DFT results

PET-OMAD-S (machine-learned potential) run on AuCuSn2 (space group P312) finished: c44 = 32.06 GPa, Poisson's ratio (Hill) = 0.364
PET-OMat-S (machine-learned potential) run on HfMoN2 (space group P-6m2) finished: c44 = 171.2 GPa, Poisson's ratio (Hill) = 0.247, polycrystalline longitudinal elastic wave velocity v_l = 6.856 km/s, transverse wave speed c_T in a polycrystalline solid = 3.976 km/s, Θ_D (elastic) = 592.1 K
PBE run on InGaAlAs3 (space group P3m1) (remark: doubtful) finished: c44 = 28.36 GPa, Poisson's ratio (Hill) = 0.268, estimated Vickers hardness (empirical correlation) = 4.607 GPa, polycrystalline longitudinal elastic wave velocity v_l = 4.515 km/s, transverse wave speed c_T in a polycrystalline solid = 2.543 km/s, Θ_D (elastic) = 285.8 K
PET-OMat-S (machine-learned potential) run on InMn2AlGe2 (space group P4mm) finished: c44 = 50.83 GPa, Poisson's ratio (Hill) = 0.259
PET-MAD-S 1.6 (machine-learned potential) run on ZrTi4N5 (space group I4/mmm) finished: c44 = 113.4 GPa
SevenNet-l3i5 (machine-learned potential) run on Zr4TaC5 (space group I4/mmm) finished: c44 = 134.0 GPa, Poisson's ratio (Hill) = 0.233, polycrystalline longitudinal elastic wave velocity v_l = 7.516 km/s, transverse wave speed c_T in a polycrystalline solid = 4.435 km/s, Θ_D (elastic) = 626.0 K
PET-OMat-S (machine-learned potential) run on CdHgZn2S4 (space group P3m1) finished: c44 = 20.09 GPa, Poisson's ratio (Hill) = 0.329, polycrystalline longitudinal elastic wave velocity v_l = 4.154 km/s, transverse wave speed c_T in a polycrystalline solid = 2.099 km/s, Θ_D (elastic) = 245.4 K
SevenNet-0 (machine-learned potential) run on Tl2TiF6 (space group P-3m1) finished: c44 = 7.95 GPa, Poisson's ratio (Hill) = 0.372, polycrystalline longitudinal elastic wave velocity v_l = 2.375 km/s, transverse wave speed c_T in a polycrystalline solid = 1.071 km/s, Θ_D (elastic) = 138.7 K
r2SCAN run on GaAlP2 (space group P-4m2) finished: c44 = 69.22 GPa, Poisson's ratio (Hill) = 0.246, polycrystalline longitudinal elastic wave velocity v_l = 7.079 km/s, transverse wave speed c_T in a polycrystalline solid = 4.106 km/s, Θ_D (elastic) = 496.3 K
PBEsol run on In3PAs2 (space group I-4m2) finished: c44 = 36.89 GPa, Poisson's ratio (Hill) = 0.295, estimated Vickers hardness (empirical correlation) = 4.210 GPa, polycrystalline longitudinal elastic wave velocity v_l = 4.244 km/s, transverse wave speed c_T in a polycrystalline solid = 2.287 km/s, Θ_D (elastic) = 252.5 K
Stillinger-Weber (force field) run on Cd2STe (space group P3m1) finished: c44 = 25.60 GPa, Poisson's ratio (Hill) = 0.272, polycrystalline longitudinal elastic wave velocity v_l = 3.906 km/s, transverse wave speed c_T in a polycrystalline solid = 2.186 km/s, Θ_D (elastic) = 235.4 K
PBE run on YScN2 (space group P4/mmm) finished: c44 = 139.1 GPa, Poisson's ratio (Hill) = 0.197, polycrystalline longitudinal elastic wave velocity v_l = 8.333 km/s, transverse wave speed c_T in a polycrystalline solid = 5.121 km/s, Θ_D (elastic) = 711.5 K